Compound, Symmetry, Functional, Remark, Result
La2Pd3AgSi4, P-4m2, r2SCAN, -, interband ε_2 at 0.5 eV 48; interband ε_2 at 0.75 eV 32; interband ε_2 at 1 eV 24; interband ε_2 at 1.25 eV 22; interband ε_2 at 1.5 eV 16; interband ε_2 at 2 eV 14
V(C4O4)(OH)·3H2O, P-1, HSE06, -, theoretical minimum direct band gap 3.04 eV
Ba2Rh2Ge, C2/c, r2SCAN, -, average interband contribution to Im(ε) in the 800–2500 nm range 25
C15H17N3OS, P-1, r2SCAN + spin-orbit coupling, -, valence-band spin splitting 0.00 meV; valence-band spin-splitting coefficient α 0.00 eV Å; SOC-induced conduction-band spin splitting 0.00 meV; CB spin-splitting coefficient α 0.00 eV Å
Sc3Ni2Cu, P4/mmm, r2SCAN, -, density of states at the Fermi level 0.68 per eV per atom
CaMnGe, P4/nmm, r2SCAN, -, modulus of elasticity in shear 43.9 GPa; modulus of elasticity 105 GPa; Poisson's ratio 0.19; density 4.34 g cm⁻³; B 56.7 GPa; universal anisotropic index 0.26
Pt3Ga2S2, R-3m, r2SCAN, -, position of the reflectivity dip 420 nm; R at the reflectance dip 35 %
Ba2PtH6, Cmce, r2SCAN, -, modulus of elasticity in shear 22.0 GPa; modulus of elasticity 55.6 GPa; Poisson's ratio 0.26; density 6.07 g cm⁻³; B 38.9 GPa; universal anisotropic index 0.23
Ca2Pt4AgGa3, P-4m2, r2SCAN, -, small-sphere absorption in water over the 400–700 nm range 23 μm²/μm³; small-sphere absorption in water over the 700–1350 nm range 4.7 μm²/μm³
V12Co3Ni, Pmmm, r2SCAN, -, small-sphere absorption in water over the 400–700 nm range 9.9 μm²/μm³; small-sphere absorption in water over the 700–1350 nm range 2.3 μm²/μm³
ScInPo2, R-3m, r2SCAN+rVV10, -, formation energy -0.74 eV atom⁻¹
MoPd6Sn, P4/mmm, r2SCAN, -, ε′(633 nm) -1.5; imaginary part of the dielectric function at 633 nm 38
SrBiO3, R-3, r2SCAN, -, formation energy -1.90 eV atom⁻¹
Mo6GaSi, Pm-3, r2SCAN, -, modulus of elasticity in shear 137 GPa; modulus of elasticity 348 GPa; Poisson's ratio 0.27; density 9.44 g cm⁻³; B 254 GPa; universal anisotropic index 0.17
Cs4MoF7, C2/m, r2SCAN+U, -, E above hull 41 meV/atom; density 4.12 g cm⁻³
Na2Sc2USe6, C2/m, r2SCAN+rVV10, -, m_e* at 4° from a 7.1 m_e; m_e* along b 11 m_e; electron effective mass along a direction 4° from the reciprocal axis c* 36 m_e
BaPdPt, Imma, r2SCAN, -, CIE 1976 lightness 79; CIE a* -6; CIELAB b* 11; chroma C* 13
RbTlSiSeS2, C2/m, r2SCAN+rVV10, -, VB1–VB2 splitting 0.02 eV
Y4Pd3Ag, Pmm2, r2SCAN, -, average Bader volume per Y atom 16.6 Å3; average Bader volume per Pd atom 29.2 Å3; average Bader volume per Ag atom 28.9 Å3
cubic perovskite BaRuO3, Pm-3m, r2SCAN, "metallic, and in good metals electrons carry most of the heat", Pugh's ductility index (B/G) 1.76; P-wave velocity V_P 6.48 km s⁻¹; transverse sound velocity 3.69 km s⁻¹; Debye sound velocity v_D 4.10 km s⁻¹; characteristic Debye temperature Θ 520 K; minimum lattice thermal conductivity 1.4 W/(m K)
Rh2In3, Immm, r2SCAN, -, cell volume per atom 18.7 Å³ per atom
Sr2Ir(OH)8, P21/c, r2SCAN, -, electron effective mass 12.00 m_e
YbGa4Ge2, I4cm, r2SCAN, -, cell volume per atom 19.7 Å³ per atom
Ra2AmF8, C2/m, r2SCAN, -, cell volume per atom 16.6 Å³ per atom